Calculated properties

Calculations on the reaction MoO2(acac)2(g) + 7 CH3OH(g) → Mo(s) + 13/2 CO2(g) + 21/2 CH4(g) (acac: acetylacetonate) with rev-vdW-DF2 (remark: this method missed its lab check, putting depositions too far uphill) yield a reaction energy without zero-point or thermal corrections of -5.60 eV, a Gibbs reaction energy at 200 °C, all gases at 1 bar each of -11.62 eV, a Gibbs reaction energy at 300 °C, all gases at 1 bar each of -12.71 eV and a Gibbs reaction energy at 400 °C, all gases at 1 bar each of -13.79 eV.
Calculations on the reaction Ni(iPr-amd)2(g) + 2 SiH3CH3(g) → NiSi2(s) + 7 C2H2(g) + 4 HCN(g) + 14 H2(g) (iPr-amd: N,N'-diisopropylacetamidinate) with rev-vdW-DF2 (remark: this method missed its lab check, putting depositions too far uphill) yield a reaction energy without zero-point or thermal corrections of 27.45 eV, a Gibbs reaction energy at 200 °C, all gases at 1 bar each of 9.31 eV, a Gibbs reaction energy at 300 °C, all gases at 1 bar each of 6.24 eV and a Gibbs reaction energy at 400 °C, all gases at 1 bar each of 3.13 eV.
Calculations on the reaction Ru(acac)3(g) + 45/16 Al(CH3)3(g) → Ru(s) + 45/16 Al(acac)(CH3)2(g) + 3/8 CHCCHCO(g) + 9/4 CH4(g) (acac: acetylacetonate) with RPBE//rev-vdW-DF2 (remark: this method missed its lab check, putting depositions too far uphill) yield a reaction energy without zero-point or thermal corrections of -6.30 eV, a Gibbs reaction energy at 200 °C, all gases at 1 bar each of -7.07 eV, a Gibbs reaction energy at 300 °C, all gases at 1 bar each of -7.23 eV and a Gibbs reaction energy at 400 °C, all gases at 1 bar each of -7.39 eV.
With optB88-vdW//rev-vdW-DF2, we obtain for the reaction 5 MoCl5(g) + 3/2 Si2Cl6(g) + 17 H2(g) → Mo5Si3(s) + 34 HCl(g) (remark: this method missed its lab check, putting depositions too far uphill) a reaction energy without zero-point or thermal corrections of 9.49 eV, a Gibbs reaction energy at 200 °C, all gases at 1 bar each of 2.29 eV, a Gibbs reaction energy at 300 °C, all gases at 1 bar each of 0.79 eV and a Gibbs reaction energy at 400 °C, all gases at 1 bar each of -0.68 eV.
With r2SCAN+rVV10//rev-vdW-DF2, we obtain for the reaction Ni(Me-amd)2(g) + BH3(g) → Ni(s) + BH2N(C(CH3)(NCH3))(CH3)(g) + HMe-amd(g) (HMe-amd: N,N'-dimethylacetamidine, Me-amd: N,N'-dimethylacetamidinate) (remark: this method missed its lab check, putting depositions too far uphill) a reaction energy without zero-point or thermal corrections of -2.77 eV, a Gibbs reaction energy at 200 °C, all gases at 1 bar each of -2.62 eV, a Gibbs reaction energy at 300 °C, all gases at 1 bar each of -2.61 eV and a Gibbs reaction energy at 400 °C, all gases at 1 bar each of -2.61 eV.
With optB88-vdW//rev-vdW-DF2, we obtain for the reaction Co(Me-amd)2(g) → Co(s) + 2 C2H4(g) + 4 HCN(g) + 3 H2(g) (Me-amd: N,N'-dimethylacetamidinate) (remark: this method missed its lab check, putting depositions too far uphill) a reaction energy without zero-point or thermal corrections of 6.65 eV, a Gibbs reaction energy at 200 °C, all gases at 1 bar each of 0.20 eV, a Gibbs reaction energy at 300 °C, all gases at 1 bar each of -0.92 eV and a Gibbs reaction energy at 400 °C, all gases at 1 bar each of -2.04 eV.
Calculations on the reaction Ti(CH3)2Cp2(g) + 2/3 Si3H8(g) → TiSi2(s) + 2 CpH(g) + 1/2 C2H4(g) + 5/3 H2(g) + CH4(g) with r2SCAN+rVV10//rev-vdW-DF2 (remark: this method missed its lab check, putting depositions too far uphill) yield a reaction energy without zero-point or thermal corrections of -0.07 eV, a Gibbs reaction energy at 200 °C, all gases at 1 bar each of -2.18 eV, a Gibbs reaction energy at 300 °C, all gases at 1 bar each of -2.60 eV and a Gibbs reaction energy at 400 °C, all gases at 1 bar each of -3.02 eV.
Calculations on the reaction W((CH3)3CN)2(N(CH3)2)2(g) + 12 HCHO(g) → W(s) + 6 C2H2(g) + 12 CO(g) + 21 H2(g) + 2 N2(g) with optB88-vdW//rev-vdW-DF2 (remark: this method missed its lab check, putting depositions too far uphill) yield a reaction energy without zero-point or thermal corrections of 24.41 eV, a Gibbs reaction energy at 200 °C, all gases at 1 bar each of 1.93 eV, a Gibbs reaction energy at 300 °C, all gases at 1 bar each of -1.79 eV and a Gibbs reaction energy at 400 °C, all gases at 1 bar each of -5.56 eV.
With optB88-vdW//rev-vdW-DF2, we obtain for the reaction Cu(hfac)2(g) → Cu(s) + 11/2 C(s) + 5/2 CF4(g) + 2 CO2(g) + 2 HF(g) (hfac: hexafluoroacetylacetonate) (remark: this method missed its lab check, putting depositions too far uphill) a reaction energy without zero-point or thermal corrections of -4.75 eV, a Gibbs reaction energy at 200 °C, all gases at 1 bar each of -8.67 eV, a Gibbs reaction energy at 300 °C, all gases at 1 bar each of -9.42 eV and a Gibbs reaction energy at 400 °C, all gases at 1 bar each of -10.16 eV.